Simulation summary

Compound & Space group & System & Theory & Remark & Result \\
\hline
Mo(110), with half a layer of O in threefold hollows (2×1) & - & O atom (bonded to C, and to 2 Mo of the surface; O-C 1.19 Å, O-surface Mo 2.36 to 2.58 Å) of intact adsorbed W(CO)6, coverage 0.89 per nm² & r²SCAN ΔSCF on r²SCAN+rVV10 geometries & its lab check passed, but had no case like this; at best metastable, as a reacted form is lower & Fermi-referenced O 1s XPS binding energy calibrated to a single measured peak 532.63 eV \\
rock salt-type AlN:Mg,Ta (8.33% Mg, 4.17% Ta, relative to all cations) & - & fully relaxed, single Al$_{42}$Mg$_{4}$Ta$_{2}$N$_{48}$ SQS & DFT-LDA & the same calculation in r2SCAN+rVV10 missed its lab check & energy relative to the wurtzite-type (B4) structure 147.9 meV per formula unit \\
pristine Ta(110) & - & ordered monolayer of the thiol C12H26S (R-SH → RS* + ½ H2, R = dodecyl), molecules packed at 3.72 per nm², 2 to a cell & BEEF-vdW on rev-vdW-DF2 geometries & not checked against measurements & monolayer formation energy per molecule from the uncoated substrate and the vapor (negative values favorable) -3.31 eV; surface work function prior to functionalisation 5.01 eV \\
Re substituting for Ta in amorphous TaN & - & mean of the per-site values & RPBE on r²SCAN geometries & not checked against measurements; a learned potential made the glass; some hops differ from the host atom's; sites were chosen for an easy hop of the host's atom & binding energy with an adjacent tantalum vacancy, positive when binding is favorable -0.20 eV \\
CH$_{3}$Cl adspecies on the Si termination of NiSi$_{2}$(111) & - & - & rev-vdW-DF2 & this method missed its lab check & adsorption energy (negative values indicate binding) -0.26 eV; formation energy E$_{f}$ with respect to gaseous CH$_{4}$, HCl and H$_{2}$ 0.59 eV \\
amorphous InGaZnO4 (cooled at 270 K/ps) & - & Zn atom (bonded to 4 O; 2.57 Å from the defect) at interstitial H (charge -1; as H on metal; nearest metals Zn at 1.7 Å, In at 1.9 Å, Zn at 2.6 Å, Ga at 2.8 Å and Ga at 3.0 Å) & LAK on r²SCAN geometries & such values missed their lab check; a learned potential made the glass; usually not the lowest form at this charge; the sign means little, as η is near 1 & C_Q (e²qQ/h) of ⁶⁷Zn 16.6 MHz \\
otherwise clean Si(001)-2×1 with one As atom as the first atom's dimer partner & - & reaction H* + H* → H2(g) (recombinative desorption) at neighbouring atoms of two dimers in one row (Si-H and Si-H), lateral cell area of 2.36 nm² & rev-vdW-DF2//r²SCAN+rVV10 & not checked against measurements; a bare dimer is flat rather than buckled in some state; includes a rearrangement after desorption & energy needed to release the adsorbed product into the gas phase -0.13 eV \\
beta-Ga2O3 & C2/m & C on O's site next to a vacancy of O, charge +2, on the O site with 4 Ga at 1.87 to 2.08 Å and the O site with 3 Ga at 1.84 to 1.94 Å, atom: O with 1 C at 1.57 Å and 2 Ga at 1.94 to 1.96 Å, 1.6 Å from the defect & HSE06 ΔSCF on r²SCAN geometries & such values missed their lab check & O 1s binding energy shift with respect to the corresponding site in the pristine bulk 2.41 eV; O 1s BE shift referenced to the mean over O sites in the pristine host 2.54 eV \\